{"formula": "unsupported (010) nanosheet comprising 8 cationic layers of m-Hf0.5Zr0.5O2 (P21/c)", "case": "layered order with Hf and Zr each on every other plane, no surface passivation", "xc": "r2SCAN+rVV10", "remark": "not checked against measurements", "σ_surf along the 5.11 Å cell vector (tension-positive convention) [N/m]": 0.91, "surface stress σ_s perpendicular to the 5.11 Å cell vector (negative if compressive) [N/m]": 4.66, "unsigned shear surface stress along the cell's 5.11 Å side [N/m]": 0.37}
{"formula": "silylation channel of the gas-phase CuCl + SiH2Cl2 reaction leading to Cu(SiHCl2) + HCl", "xc": "PBE0-D3(BJ)//ωB97X-D3(BJ)", "remark": "not checked against measurements", "H(TS) − H(separated reactants) at 298 K on the singlet (S = 0) surface [kJ/mol]": 66.9}
{"formula": "CuAl", "sg": "C2/m", "case": "chemical (antisite) disorder, LRO parameter 0.00, ordered = 1, random = 0, no phonons, orientation-averaged", "xc": "LDA + Kubo-Greenwood on PBEsol geometries", "remark": "not checked against measurements; the lattice partly rebuilt itself on relaxing; a cell changed shape, which a film might not allow; not fully relaxed", "ρ_0 [μΩ·cm]": 54.6}
{"formula": "the reaction SiBrCH3* → SiCH3* + Br* on Si-terminated C54-TiSi2(111)", "xc": "optB88-vdW//rev-vdW-DF2", "remark": "not checked against measurements", "reaction energy for separately adsorbed reactants and products [eV]": 0.10}
{"formula": "amorphous MoO3 with an OH density of 4.1 nm⁻², as a model of native Mo oxide", "case": "reaction O-H* + MoO2Cl2 → O-MoO2Cl* + HCl at a full inhibitor layer of 3-hexyne (bound by hexyne + H* → C6H11*; 2.7 per nm²), 1.46 nm² supercell", "xc": "optB88-vdW//r2SCAN+rVV10", "remark": "not checked against measurements; from a constrained structure, not a true saddle; one patch of a glass that a learned potential made; the products lie above the transition state", "apparent barrier (transition state vs. separated reactants) [eV]": 0.03, "change in transition-state energy on inhibition, inhibited minus uninhibited, most favourable site on each surface [eV]": 0.03}
{"formula": "the aqueous oxidation of the Si-Si bond of SiF-Si under the dimer of a nine-atom cage cut from Si(100) and capped with H (a cluster model of silicon) by HO2⁻", "case": "3 further explicit waters, etchant at 1 mol/L, multistep oxidation", "xc": "ωB97M-V/SMD//B3LYP-D4", "remark": "this method missed its lab check", "free energy of activation ΔG_act (25 °C, max. rise from reactants or any prior minimum) [kJ/mol]": 21.0, "log10(k_Eyring/s⁻¹) per bond at 25 °C with 1 mol/L etchant": 9.1, "dilute-limit log k at 25 °C (k = second-order Eyring rate constant per bond in M⁻¹ s⁻¹)": 9.1}
{"formula": "tetragonal (P42/nmc) ZrO2 co-doped with 6.25 at.% In and 6.25 at.% Nb (cation basis)", "case": "unstressed, disorder represented by a single Zr28In2Nb2O64 quasirandom cell", "xc": "r2SCAN", "remark": "the same calculation in r2SCAN+rVV10 missed its lab check", "E − E_Pca2_1 [meV per formula unit]": 28.4}
{"formula": "β-Si3N4(0001) with 6.0 NH2 and 6.0 NH per nm²", "case": "surface N atom (bonded to 2 Si, and to Al of the adsorbate; 1.4 Å below the adsorbate-free surface's top heavy atom) beside the adsorbed product of the step N-H* + AlMe2(OiPr) → N-AlMe(OiPr)* + CH4, coverage 0.67 per nm²", "xc": "PBEsol ΔSCF on r2SCAN+rVV10 geometries", "remark": "its lab check passed, but had no case like this; the product may have lower forms", "N 1s BE (vs. E_vac of the adsorbate-free surface, one-point calibration to experiment) [eV]": 400.09, "N 1s binding energy shift relative to the substrate peak [eV]": -0.46}
{"formula": "H2S adsorbed on hydroxylated monoclinic ZrO2(001), with 7.5 bridging OH per nm²", "case": "coverage 0.93 per nm², intact", "xc": "r2SCAN+rVV10", "deformation energy of the surface [eV]": 0.10, "adsorbate strain energy (distortion/interaction analysis) [eV]": 0.01, "interaction energy of the strained adsorbate and surface in the distortion/interaction analysis [eV]": -0.69, "adsorption energy contribution from nonlocal vdW correlation [eV]": -0.19, "change in zero-point energy upon adsorption [eV]": 0.07, "harmonic wavenumber of the highest-frequency adsorbate mode [1/cm]": 2703}
{"formula": "amorphous In-Zn oxide (In:Zn = 2:1)", "case": "In atom (bonded to 6 O; 3.07 Å from the defect) at interstitial H (charge -1; as a hydroxyl; nearest metals Zn at 2.2 Å, In at 2.6 Å, Zn at 2.9 Å, In at 3.1 Å and In at 3.1 Å)", "xc": "r2SCAN", "remark": "not checked against measurements; a learned potential made the glass; the structure isn't a minimum in HSE06; it may ionize in a larger cell; metals trap two of the electrons, and in HSE06 such forms are almost never as stable as charge +1; includes a lasting rearrangement of the glass; without the cell's charged background, about 0.2 eV higher per unit of positive charge; with the core hole its sign may differ", "initial-state In 1s core-level shift (CLS) from the mean In binding energy in the defect-free film [eV]": 0.18, "initial-state In 1s core-level shift (CLS) from the same atom's binding energy in the pristine structure [eV]": 0.12}
{"formula": "2,2,6,6-tetramethyl-3,5-heptanedione (enol) adsorbed on W(110), with half a layer of O in threefold hollows (2×1)", "case": "0.59 intact molecules per nm²", "xc": "r2SCAN+rVV10", "remark": "not checked against measurements", "E_ad (negative values indicate attraction to the surface) [eV]": -1.22}
{"formula": "GaAs (space group F-43m) doped with Si to 1.4×10²¹ cm⁻³ (6.25% substitution of As)", "case": "neutral dopants in a periodic supercell, undoped r2SCAN lattice parameters, without SOC", "xc": "LAK on r2SCAN geometries", "remark": "not checked against measurements", "free-hole density normalized to the dopant density (p/N_dop)": 1}
{"formula": "bare Mo(110) slab", "case": "C atom (bonded to H, O and 2 C) of intact adsorbed iPrOH, surface coverage 0.89 nm⁻²", "xc": "PBEsol ΔSCF on r2SCAN+rVV10 geometries", "C 1s binding energy (referenced to the Fermi level, calibrated to one measured line) [eV]": 286.70}
{"formula": "gaseous CuCp(OH2)⁺", "case": "doublet, rearranged, cation of: aqua(cyclopentadienyl)copper", "xc": "ωB97X-D3(BJ)", "d_min(Cu–C) [Å]": 2.083, "distance between Cu and O [Å]": 1.943}
{"formula": "reaction AlH(CH3)2Cl* + Cu* → Al(CH3)2Cl* + CuH* on Al-terminated θ-CuAl2(001)", "xc": "harmonic transition-state theory on rev-vdW-DF2", "remark": "this method missed its lab check on barriers; an adsorbate has partly split; the surface itself rearranges", "base-10 logarithm of the per-site forward rate constant in s⁻¹ at 200 °C and unit coverages": 8.5, "base-10 logarithm of the per-site forward rate constant in s⁻¹ at 300 °C and unit coverages": 9.3, "base-10 logarithm of the per-site forward rate constant in s⁻¹ at 400 °C and unit coverages": 9.9}
{"formula": "OH-terminated amorphous HfO2 (6.7 OH nm⁻²)", "case": "surface Hf atom (bonded to 6 O, and to F of the adsorbate; 3.3 Å below the adsorbate-free surface's top heavy atom; one of 2 alike) beside reacted F2 (split into 2 × F (on Hf)), surface coverage 0.84 nm⁻²", "xc": "PBEsol ΔSCF on r2SCAN+rVV10 geometries", "remark": "its lab check passed, but had no case like this; one small patch, and a learned potential made the glass; its calibration, in a metal, may not carry over; other products may be lower; less sure for a transition metal in a compound", "Hf 4f7/2 BE (vs. E_vac of the adsorbate-free surface, one-point calibration to experiment) [eV]": 20.47}